Calculated properties

[r²SCAN] Hf4MoN4 [I4/m], (001) surface: work function = 2.9 eV
[r²SCAN] (101)-oriented monoclinic C₄NbTi₄ surface [#12]: work function = 3.7 eV
[r2SCAN+rVV10] Pd2Te3 [R-3m], (0001) surface: work function = 4.9 eV
[r²SCAN] Zr3GaO [Cmcm], (130) surface: work function = 3.8 eV
[r²SCAN] (01-15)-oriented rhombohedral Nb₄Ru surface [#166]: work function = 4.4 eV
[r2SCAN+rVV10] (301)-oriented tetragonal Au₅Pt₄ surface [#139]: work function = 5.6 eV
[r²SCAN] (210)-oriented B2 RhZn surface: work function = 4.5 eV
[r²SCAN] (40-1)-oriented monoclinic BCLa₂ surface [#12]: work function = 2.5 eV